Calculated properties

With LDA, we obtain for Cd3S2Te in #156 (biaxially strained by -3% in the ordered crystal's own (0001) plane) a unit-cell parameter a of 4.100 Å and a unit cell dimension c of 10.70 Å. Calculations on Hf3Ge2 in P4/mbm with PBEsol yield a unit-cell parameter a of 7.081 Å, a unit cell dimension c of 3.653 Å, a calculated density of 12.34 g/cm³, a mean NN distance of 2.680 Å and a smallest interatomic separation of 2.609 Å. In the lab, Hf3Ge2 (P4/mbm) shows a = 7.06, c = 3.72 Å (U3Si2 type).